Simulation summary

YCeRb2Se4 (space group P2/m) was studied in r2SCAN+rVV10 shifted to the HSE06 gap, where its static refractive index n(0) equals 2.08, its high-frequency dielectric constant equals 4.33, its refractive index at a wavelength of 589 nm equals 2.15, its long-wavelength birefringence equals 0.089, its refractive-index anisotropy at 589 nm equals 0.106 and its νd equals 21.

MgHf2Al3 (space group P63/mmc) was studied in DFT-r2SCAN, where its logarithmic volume derivative of the magnetic moment equals 1.68 and its bulk modulus of elasticity equals 111 GPa.